Computed values

Calculations on monoclinic Pt2Ag3Au4 (C2/m, #12) with DFT-r2SCAN yield a shear modulus of 35.9 GPa, an elastic modulus (E) of 100 GPa, a Poisson's ratio σ of 0.39, a density of 16.4 g/cm^3, a K of 155 GPa and a Ranganathan–Ostoja-Starzewski anisotropy index of 1.1. Calculations on tetragonal CaPdGa6 (P4/mmm, #123) with DFT-r2SCAN yield a shear modulus of 25.1 GPa, an elastic modulus (E) of 67.8 GPa, a Poisson's ratio σ of 0.35, a density of 6.25 g/cm^3, a K of 73.7 GPa and a Ranganathan–Ostoja-Starzewski anisotropy index of 0.25. With DFT-r2SCAN, we obtain for orthorhombic LaIrPt (Imma, #74) a shear modulus of 66.2 GPa, an elastic modulus (E) of 176 GPa, a Poisson's ratio σ of 0.33, a density of 15 g/cm^3, a K of 173 GPa and a Ranganathan–Ostoja-Starzewski anisotropy index of 0.18. With r2SCAN+rVV10, we obtain for triclinic AuCl2 (gold(I,III) chloride) (P-1, #2) a shear modulus of 5.1 GPa, an elastic modulus (E) of 14.2 GPa, a Poisson's ratio σ of 0.38, a density of 6.00 g/cm^3, a K of 18.0 GPa and a Ranganathan–Ostoja-Starzewski anisotropy index of 5.9. In experiments on AuCl2 (phase not stated), the density is 5.1 g/cm³ (288 to 298 K). Calculations on ZnIn2O4 (Pnma) with DFT-r2SCAN yield a shear modulus of 42.3 GPa, an elastic modulus (E) of 113 GPa, a Poisson's ratio σ of 0.34, a density of 6.62 g/cm^3, a K of 110 GPa and a Ranganathan–Ostoja-Starzewski anisotropy index of 2.3. Calculations on orthorhombic ScPtSi2 (Cmcm, #63) with DFT-r2SCAN yield a shear modulus of 55.6 GPa, an elastic modulus (E) of 148 GPa, a Poisson's ratio σ of 0.33, a density of 7.42 g/cm^3, a K of 140 GPa and a Ranganathan–Ostoja-Starzewski anisotropy index of 0.69. With DFT-r2SCAN, we obtain for orthorhombic CaIrGaSn (Amm2, #38) a shear modulus of 39.0 GPa, an elastic modulus (E) of 99.9 GPa, a Poisson's ratio σ of 0.28, a density of 8.40 g/cm^3, a K of 70.8 GPa and a Ranganathan–Ostoja-Starzewski anisotropy index of 1.0. With DFT-r2SCAN, we obtain for monoclinic Ca2LaSbO6 (P2_1/c, #14) a shear modulus of 61.6 GPa, an elastic modulus (E) of 160 GPa, a Poisson's ratio σ of 0.30, a density of 5.18 g/cm^3, a K of 130 GPa and a Ranganathan–Ostoja-Starzewski anisotropy index of 0.32. With DFT-r2SCAN, we obtain for orthorhombic YCu2In5 (Immm, #71) a shear modulus of 28.4 GPa, an elastic modulus (E) of 75.4 GPa, a Poisson's ratio σ of 0.33, a density of 7.59 g/cm^3, a K of 71.8 GPa and a Ranganathan–Ostoja-Starzewski anisotropy index of 0.33. With DFT-r2SCAN, we obtain for tetragonal Mg2PdZn5 (I4/mmm, #139) a shear modulus of 18.3 GPa, an elastic modulus (E) of 51.3 GPa, a Poisson's ratio σ of 0.40, a density of 6.57 g/cm^3, a K of 85.9 GPa and a Ranganathan–Ostoja-Starzewski anisotropy index of 34. Calculations on orthorhombic Sr2Au5Al5 (Amm2, #38) with DFT-r2SCAN yield a shear modulus of 37.8 GPa, an elastic modulus (E) of 98.5 GPa, a Poisson's ratio σ of 0.30, a density of 8.70 g/cm^3, a K of 82.9 GPa and a Ranganathan–Ostoja-Starzewski anisotropy index of 0.19. Calculations on rhombohedral BaPtCuAl (R3m, #160) with DFT-r2SCAN yield a shear modulus of 23.5 GPa, an elastic modulus (E) of 63.0 GPa, a Poisson's ratio σ of 0.34, a density of 7.48 g/cm^3, a K of 63.3 GPa and a Ranganathan–Ostoja-Starzewski anisotropy index of 1.8. Calculations on CrIr8 (I4/mmm) with DFT-r2SCAN yield a shear modulus of 227 GPa, an elastic modulus (E) of 558 GPa, a Poisson's ratio σ of 0.23, a density of 20.9 g/cm^3, a K of 344 GPa and a Ranganathan–Ostoja-Starzewski anisotropy index of 0.23. Calculations on rhombohedral Sr6YAl(BO3)6 (R-3, #148) with DFT-r2SCAN yield a shear modulus of 50.2 GPa, an elastic modulus (E) of 128 GPa, a Poisson's ratio σ of 0.27, a density of 4.25 g/cm^3, a K of 91.3 GPa and a Ranganathan–Ostoja-Starzewski anisotropy index of 0.21. Calculations on K5Te3 (I4/m) with r2SCAN+rVV10 yield a shear modulus of 11.2 GPa, an elastic modulus (E) of 27.9 GPa, a Poisson's ratio σ of 0.24, a density of 3.24 g/cm^3, a K of 18.0 GPa and a Ranganathan–Ostoja-Starzewski anisotropy index of 0.10. Calculations on tetragonal DyNi4P2 (P4_2/mnm, #136) with DFT-r2SCAN yield a shear modulus of 85.2 GPa, an elastic modulus (E) of 221 GPa, a Poisson's ratio σ of 0.30, a density of 8.59 g/cm^3, a K of 184 GPa and a Ranganathan–Ostoja-Starzewski anisotropy index of 0.21. With DFT-r2SCAN, we obtain for monoclinic Pr3AsS5Cl2 (Cc, #9) a shear modulus of 24.3 GPa, an elastic modulus (E) of 63.7 GPa, a Poisson's ratio σ of 0.31, a density of 4.46 g/cm^3, a K of 56.5 GPa and a Ranganathan–Ostoja-Starzewski anisotropy index of 0.42. Calculations on Cu2RhF6 (Pnnm) with DFT-r2SCAN yield a shear modulus of 18.1 GPa, an elastic modulus (E) of 48.3 GPa, a Poisson's ratio σ of 0.33, a density of 4.95 g/cm^3, a K of 36.7 GPa and a Ranganathan–Ostoja-Starzewski anisotropy index of 1.8. With DFT-r2SCAN, we obtain for Ca3Al2Ge2 (Immm) a shear modulus of 37.6 GPa, an elastic modulus (E) of 90.5 GPa, a Poisson's ratio σ of 0.20, a density of 3.05 g/cm^3, a K of 49.8 GPa and a Ranganathan–Ostoja-Starzewski anisotropy index of 0.27. With DFT-r2SCAN, we obtain for monoclinic Sc4GeAsTe2 (P2/m, #10) a shear modulus of 50.0 GPa, an elastic modulus (E) of 123 GPa, a Poisson's ratio σ of 0.23, a density of 5.23 g/cm^3, a K of 75.7 GPa and a Ranganathan–Ostoja-Starzewski anisotropy index of 0.39. With DFT-r2SCAN, we obtain for CrZn8 (I4/mmm) a shear modulus of 38.7 GPa, an elastic modulus (E) of 102 GPa, a Poisson's ratio σ of 0.32, a density of 7.50 g/cm^3, a K of 95.9 GPa and a Ranganathan–Ostoja-Starzewski anisotropy index of 0.23. Calculations on tetragonal ZrTa2Al4 (I4/mmm, #139) with DFT-r2SCAN yield a shear modulus of 100 GPa, an elastic modulus (E) of 244 GPa, a Poisson's ratio σ of 0.22, a density of 7.64 g/cm^3, a K of 145 GPa and a Ranganathan–Ostoja-Starzewski anisotropy index of 0.21. With DFT-r2SCAN, we obtain for hexagonal Ta2CoAl3 (P6_3/mmc, #194) a shear modulus of 128 GPa, an elastic modulus (E) of 310 GPa, a Poisson's ratio σ of 0.21, a density of 9.52 g/cm^3, a K of 179 GPa and a Ranganathan–Ostoja-Starzewski anisotropy index of 0.01. With DFT-r2SCAN, we obtain for tetragonal Pd4AgAl (P4/mmm, #123) a shear modulus of 52.5 GPa, an elastic modulus (E) of 142 GPa, a Poisson's ratio σ of 0.35, a density of 10.4 g/cm^3, a K of 160 GPa and a Ranganathan–Ostoja-Starzewski anisotropy index of 1.3.